{"formula": "N on Si's site near the interface of pseudomorphic Si0.75Ge0.25 on Si(001)", "case": "7.9 angstroms inside the Si0.75Ge0.25 from interface 1, at a site with 1 Ge and 3 Si bonds", "xc": "HSE06 hybrid DFT", "remark": "one site in one model; shallow levels aren't counted", "energetically favoured charge state with EF at the top of the Si0.75Ge0.25 valence band [e]": 1, "charge state with the lowest formation energy for EF at the CBM of Si0.75Ge0.25 [e]": -1}
{"formula": "O vacancy with added F near the interface of SiO2 on Si0.75Ge0.25(001) strained to Si", "case": "0.4 Å into the a-SiO2 from interface 1", "xc": "HISS", "remark": "one site in one model; shallow levels aren't counted; its depth differs with its charge", "energetically favoured charge state with EF at the top of the Si0.75Ge0.25 valence band [e]": 1, "charge state with the lowest formation energy for EF at the CBM of Si0.75Ge0.25 [e]": 0.00}